{"formula": "MgSiF6", "sg": "Fm-3m", "xc": "r2SCAN", "atomic volume [Å^3/atom]": 12.2}
{"formula": "BeCdGe2Sb4", "sg": "I-4", "xc": "r2SCAN", "E_f [eV atom⁻¹]": 0.02}
{"formula": "MgPt2Ni", "sg": "Cmmm", "case": "+6.75% shear deformation between [010] and [100]", "xc": "LDA", "density of states within about 0.2 eV of the Fermi energy [states/eV per atom]": 1.007, "⟨v_F⟩ [10⁵ m/s]": 3.442, "largest local magnetic moment (spin contribution) [μ_B]": 0.000}
{"formula": "CrNi5", "sg": "P4/mmm", "xc": "MEAM (force field)", "C44 [GPa]": 117.1, "Poisson's ratio ν_H in the Hill approximation": 0.307, "longitudinal wave speed c_L in a polycrystal [km s⁻¹]": 5.844, "transverse acoustic velocity v_T in polycrystalline form [km s⁻¹]": 3.086, "Debye characteristic temperature from elastic data [K]": 460.5}